DFT results

Compound  Space group  System  Method  Remark  Substitution energy [eV]
SrY3Zn4  P4/mmm  Zr substituting for Sr, 1 in 4  DFT (r2SCAN)  -  -0.06
TiCoSi  P$\bar{6}$2m  Pt replacing Si (next to 3 Co and 6 Ti), 1 out of 9  PET-OMat-S (machine-learned potential)  -  1.25
HgZn$_{5}$Te$_{6}$  R3  As replacing Te (site 2 of 4), 1 out of 12  DFT (r2SCAN)  -  1.31
BaSi7P10  P1  Ge substituting for P (site 3 of 10), 1 in 20  SOGGA  doubtful: it includes the strain energy of another functional's geometry  1.38
YAlCO  R$\bar{3}$m  N replacing C, 1 out of 8  MS0  doubtful: it includes the strain energy of another functional's geometry  -1.74
Pt$_{2}$CuAl  I4/mmm  Ga replacing Al, 1 out of 8  MACE-MPA-0 (machine-learned potential)  -  0.87
CdHgZnTe$_{3}$  P3m1  In replacing Zn (site 2 of 2), 1 out of 8  DFT (PBEsol)  doubtful  0.59
Y4IrIn  F-43m  Rh substituting for Ir, 1 in 4  hybrid DFT (HSE06)  -  0.01
Hf2Sn2S3Se5  P3m1  Bi substituting for Se (site 3 of 5), 1 in 15  DFT (LDA)  doubtful: it includes the strain energy of another functional's geometry  2.67
Ag$_{2}$GeSbS$_{4}$  Pmn2$_{1}$  As replacing S (site 2 of 3), 1 out of 16  r²SCAN+SOC  doubtful: it includes the strain energy of another functional's geometry  0.48
Li$_{2}$PbF$_{6}$ (lithium hexafluoroplumbate)  R3  Ni replacing Li (site 1 of 2), 1 out of 8  DFT (r2SCAN)  -  2.68
HfTi$_{2}$B$_{4}$  Immm  Nb replacing Ti, 1 out of 10  DFT (PBEsol)  -  -0.01
L12 FePt3  Pm-3m  Rh substituting for Fe, 1 in 8  TM  not the ground state; doubtful: it includes the strain energy of another functional's geometry  0.56
TiRu$_{2}$IrCo$_{4}$  C2/m  Rh replacing Co (site 1 of 3), 1 out of 16  SOGGA  doubtful: it includes the strain energy of another functional's geometry  -0.24
MgCd$_{5}$S$_{2}$Te$_{4}$  P3m1  P replacing Te (site 3 of 4), 1 out of 12  DFT (r2SCAN)  -  1.54
cubic inverse perovskite Ca$_{3}$GeO  -  Ba replacing Ca, 1 out of 21  hybrid DFT (HSE06)  doubtful: it includes the strain energy of another functional's geometry  0.96
ordered Ba$_{0.25}$Sr$_{0.5}$Ca$_{0.25}$Te  P2/m  Bi replacing Te (next to 2 Ba, 1 Ca and 3 Sr), 1 out of 16  PET-OMat-S (machine-learned potential)  -  2.51
Rh$_{2}$CuSi  Fm$\bar{3}$m  Mn replacing Cu, 1 out of 8  r²SCAN+rVV10  -  -0.78
Mn5Si3-type Zr$_{5}$Si$_{3}$  P6$_{3}$/mcm  Cd replacing Zr (15-fold site), 1 out of 20  PET-MAD-S 1.6 (machine-learned potential)  -  1.90
Ti2GaC MAX phase  P63/mmc  P substituting for C, 1 in 8  hybrid DFT (HSE06)  -  1.27
Sc2MnTeO8  Cmmm  V substituting for Te, 1 in 4  hybrid DFT (HSE06)  doubtful: it includes the strain energy of another functional's geometry  -1.40
Mo$_{12}$PtGe$_{3}$  Pmmm  Ga replacing Ge (site 2 of 2), 1 out of 6  DFT (r2SCAN)  -  -0.12
Nb3In  Pm-3n  Sc substituting for Nb, 1 in 24  PET-OMat-S (machine-learned potential)  -  -0.23
CoCu$_{2}$Al$_{2}$  I4mm  Ni replacing Co, 1 out of 5  DFT (PBEsol)  -  -0.38
ordered SrMg$_{0.25}$Zn$_{0.75}$  Pmm2  Ca replacing Sr (next to 7 Zn), 1 out of 16  PET-OMat-S (machine-learned potential)  -  0.01
Cu$_{2}$HgGeSSe$_{3}$  Cm  Pt replacing Cu, 1 out of 8  MACE-MPA-0 (machine-learned potential)  -  0.92
MgO$_{2}$ (magnesium peroxide)  Pa$\bar{3}$  B replacing O, 1 out of 32  rSCAN  doubtful: it includes the strain energy of another functional's geometry  3.67
PbSnS$_{2}$  P2$_{1}$/c  Al replacing Pb, 1 out of 8  BEEF-vdW  -  0.13
Tl$_{2}$ZrBr$_{6}$  R$\bar{3}$  In replacing Tl, 1 out of 8  DFT (LDA)  doubtful: it includes the strain energy of another functional's geometry  0.28
La$_{2}$PdCu$_{3}$Sn$_{4}$  C222  Ga replacing Sn (site 2 of 3), 1 out of 12  hybrid DFT (HSE06)  doubtful: it includes the strain energy of another functional's geometry  -0.03
HgSbP  P3m1  Ge replacing Sb, 1 out of 9  MS0  -  -0.09
SrMg$_{2}$H$_{6}$  P$\bar{3}$1m  Ca replacing Mg, 1 out of 6  hybrid DFT (HSE06)  -  -0.31